PBEsol+U predicts that AuGdMg₂ (I4/mmm) has a density of states within about 0.4 eV of the Fermi level of 0.367 states/eV per atom and a largest spin moment on one atom of 7.290 μB.
r2SCAN predicts that Ag2CuNTe4 (P-421m) has a density of states within about 0.4 eV of the Fermi level of 0.481 states/eV per atom and an energy relative to the I-4 order of 5.959 meV/atom.
PBEsol predicts that Ni₉Rh₂Cr (P4/mmm) has a density of states within about 0.4 eV of the Fermi level of 1.718 states/eV per atom, a spin polarisation near the Fermi level of 6.36 %, a largest spin moment on one atom of 1.622 μB, a magnetocrystalline anisotropy (positive for an easy axis) of 0.019 meV/atom, a magnetocrystalline anisotropy per volume (positive for an easy axis) of 0.283 MJ/m³ and an orbital moment of the most magnetic element of 0.004 μB.
PBEsol gives Ni₆CrW (Pmm2) (uniaxially strained by +2% along [010]) a density of states within about 0.4 eV of the Fermi level of 0.974 states/eV per atom, a largest spin moment on one atom of 1.495 μB, an energy relative to the unstrained cell of 4.369 meV/atom and a uniaxial stress, positive in tension of 5.933 GPa.
BEEF-vdW gives Al₃Ni₂Cr (P4/mmm) (+2% biaxial strain parallel to (001), zero out-of-plane strain) (remark: not the ground state) a density of states within about 0.4 eV of the Fermi level of 0.594 states/eV per atom and a largest spin moment on one atom of 2.287 μB.
LAK gives PtFe₃Zr₈ (C222) (sheared by +3.6% between the [001] and [010] axes) a density of states within about 0.4 eV of the Fermi level of 0.894 states/eV per atom.
LDA gives ordered TiNiGe₀.₂₅Si₀.₇₅ (Pm) (uniaxially strained by +0.5% along [100]) a density of states within about 0.4 eV of the Fermi level of 0.535 states/eV per atom.
PBEsol predicts that Al₈Fe₄Hf (I4/mmm) (at p = 5 GPa) has a density of states within about 0.4 eV of the Fermi level of 0.526 states/eV per atom, a spin polarisation near the Fermi level of -12.82 %, a shear modulus (Hill average) of 108.2 GPa, a Young's modulus (Hill average) of 267.2 GPa, an elastic constant C11 of 350.4 GPa and an elastic constant C12 of 78.53 GPa.
r2SCAN gives Sc4Co2Sn5 (C2/m) (on the lattice of Y4Co2Sn5) a density of states within about 0.4 eV of the Fermi level of 0.627 states/eV per atom.
BEEF-vdW gives Pb₄Au₄YLa₃ (C2/m) a density of states within about 0.4 eV of the Fermi level of 0.507 states/eV per atom.
vdW-DF3-opt1 gives Ir₇Y₄Ge₆ (Im3̄m) a density of states within about 0.4 eV of the Fermi level of 0.384 states/eV per atom.
AM05 gives Pb₁₁SnAg₂Ni₆ (Pm) a density of states within about 0.4 eV of the Fermi level of 0.509 states/eV per atom.